DFT results

## a free-standing (001) film of 6 cation layers cut from antipolar orthorhombic (Pbca) ZrO2, indexed on a 10.1 × 5.3 × 5.1 Å cell, bare, doped with 1 Sr for Zr and 1 O vacancy per 53 Å² cell, dopants in the second cation layer
r2SCAN on r2SCAN+rVV10 geometries results
remark: the same calculation in r2SCAN+rVV10 missed its lab check; includes a lasting rearrangement of the host; the doped film is only metastable with the dopants in the middle; includes a rearrangement of a face with the dopants in the middle
Sr segregation energy relative to the central layer of the film, negative for favorable segregation: -1.187 eV per Sr